Computed values

[DD-r²SCAN] IGZO [P2/m], Ga_Zn–V_O pair, with its cations ordered, on the O site with 2 Ga + 2 Zn neighbours at a mean 1.99 Å, net spin 1 μB at charge +2 and 0 μB at charge +1, in a metastable form at charge +2 (remark: one charge is never the lowest (negative U); the pair isn't bound at some charges): ΔQ (+2/+1) = 4.93 amu^½ Å, peak atomic displacement for the +2/+1 charge-state pair = 0.30 angstrom
[ωB97M-V//ωB97X-D3(BJ)] gas-phase dissociative ionization e⁻ + Ni(dmap)2 → Ni(dmap)⁺ + dmap + 2 e⁻, dmap: 1-dimethylamino-2-propoxo (remark: not checked against measurements): thermochemical threshold at 0 K = 10.93 eV
[ωB97M-V//ωB97X-D3(BJ)] gas-phase dissociation BCl2(Me-amd)⁻ → BCl2⁻ + Me-amd, Me-amd: N,N'-dimethylacetamidinato (remark: not checked against measurements): ΔE of dissociation at 0 K = 4.08 eV
[HSE06 on r²SCAN geometries] gallium nitride [P6₃mc], V_N at the c-type threading screw dislocation, Burgers vector [0001], line along [0001], lowest core structure found, one defect per 10.4 Å of line (remark: not checked against measurements): lowest-formation-energy charge state in the dislocation core, EF at midgap = 1 e, equilibrium charge state q in the bulk for EF = E_VBM + Eg/2 = 1 e, Fermi level above the bulk VBM at which the defect at the core changes between charge states +1 and 0 = 2.12 eV, Fermi level above the bulk VBM at which the defect at the core changes between charge states 0 and -1 = 2.24 eV, charge transition level ε(+3/+1) in the bulk, relative to the VBM = 0.42 eV, charge transition level ε(+1/0) in the bulk, relative to the VBM = 3.10 eV
[transition-state theory on ωB97M-V//r²SCAN+rVV10] amorphous SiO₂ surface with an OH density of 4.1 nm⁻², reaction O-[C3H9Si]* + InMe3 → O-InMe2* + [C3H9Si]Me (InMe3 = trimethylindium) at a full inhibitor layer of (dimethylamino)trimethylsilane (bound by SiMe3(NMe2) + H* → SiC3H9* + C2H7N; 2.8 per nm²), 1.45 nm² cell, gas at 10 Pa (remark: not checked against measurements; one patch of a glass that a learned potential made; the slab has a lower form; with estimated vibrations): log10(r_net / s⁻¹) per site at 150 °C, competing reactions neglected = -21.6, log10(r_net / s⁻¹) per site at 250 °C, competing reactions neglected = -18.0, log10(r_net / s⁻¹) per site at 350 °C, competing reactions neglected = -15.5
[DD-PBE0] N on O's site in amorphous In-Ga oxide (In:Ga = 1:1), at an O site originally bonded to Ga at 1.89 Å, Ga at 1.92 Å, In at 2.16 Å, Ga at 2.20 Å (remark: a learned potential made the glass; not checked against measurements, and a related check on crystals missed; a single hole may be bound too weakly; one site in one model; includes a lasting rearrangement of the glass): correlation energy U = -0.31 eV
[binary-encounter-Bethe (BEB) theory on Hartree-Fock orbitals with an ωB97M-V threshold] gaseous CHFCl, name: chlorofluoromethyl radical (remark: not checked against measurements): total electron-impact ionization cross section at 10 eV = 0.0579 Å², total electron-impact ionization cross section at 12 eV = 0.199 Å², total electron-impact ionization cross section at 15 eV = 0.599 Å², total electron-impact ionization cross section at 20 eV = 1.65 Å², total electron-impact ionization cross section at 30 eV = 3.52 Å², total electron-impact ionization cross section at 50 eV = 5.31 Å²
[harmonic transition-state theory on optB88-vdW//rev-vdW-DF2] the reaction TiCpCl* → Ti(Cp)* + Cl* on Al-terminated γ-TiAl(110) (remark: the same calculation in rev-vdW-DF2 missed its lab check on barriers): decadic logarithm of the forward rate coefficient in s⁻¹ at 200 °C = 8.3, decadic logarithm of the forward rate coefficient in s⁻¹ at 300 °C = 9.1, decadic logarithm of the forward rate coefficient in s⁻¹ at 400 °C = 9.7, log10 of the reverse rate coefficient in s⁻¹ per surface site at 300 °C, for unit coverages of the reacting species = 10.5
[r²SCAN+rVV10//rev-vdW-DF2] Ti(CH3CH(CH3)O)4 adsorbed on Si-terminated C49-TiSi2(021) (axes a < c < b) (remark: the same calculation in rev-vdW-DF2 missed its lab check on binding energies): ΔG_ads (harmonic approximation, 200 °C, 10 Pa) = -0.38 eV, ΔG_ads (harmonic approximation, 300 °C, 10 Pa) = -0.03 eV, ΔG_ads (harmonic approximation, 400 °C, 10 Pa) = 0.32 eV
[B2GP-PLYP-D3(BJ)//ωB97X-D3(BJ)] gas-phase DEA reaction GeBrI + e⁻ → GeI + Br⁻ (remark: not checked against measurements): thermochemical threshold at 0 K = 0.13 eV
[ωB97M-V//ωB97X-D3(BJ)] gas-phase dissociation GaMe3(OMe2)⁻ (in loosely held pieces) → GaMe3⁻ + Me2O (remark: not checked against measurements; the ion is at best metastable; a dipole-bound anion wouldn't show in this basis): ΔE of dissociation at 0 K = 0.18 eV
[r2SCAN] Al [Fm-3m], under a constant hydrostatic pressure of 4 GPa, in tension along [100], other stresses relaxed, stress and strain counted from the hydrostatic state: lowest phonon frequency at 17.5% tensile strain (small-supercell wavevectors, translational modes excluded, negative if imaginary) = -0.43 THz